Computed values

Formula & Symmetry & System & Theory & Result \\
\hline
niobium ruthenium iridium oxide NbRu$_2$IrO$_8$ & Cmm2 & +2% uniaxial strain along [001], other dimensions held & GGA-PBE & density of states within about 0.4 eV of the Fermi level 0.477 states/eV per atom \\
indium gallium aluminum oxide In$_2$GaAlO$_6$ & P$\bar{6}$m2 & - & LDA & energy of formation -2.32 eV/atom \\